Calculated properties

compound & case & theory & result \\
\hline
individual Mn atom on a free-standing 1H-WSe$_{2}$ membrane with a defect cut from its upper face by removing one W and three Se atoms bonded to it & as adsorbed, incident from above & r2SCAN+rVV10 & q$_{Bader}$(Mn) 0.78 e; m$_{Hirshfeld}$(Mn) 3.55 μB; net spin moment 3 μB; distance of closest approach between Mn and Se atoms 2.41 Å; distance of closest approach between Mn and W atoms 2.85 Å \\
single Mn atom on a freestanding h-BN sheet, one layer thick, with one N atom removed & relaxed adsorption configuration, approached from below & r2SCAN+rVV10 & q$_{Bader}$(Mn) 0.21 e; m$_{Hirshfeld}$(Mn) 2.57 μB; net spin moment 2 μB; distance of closest approach between Mn and B atoms 1.98 Å \\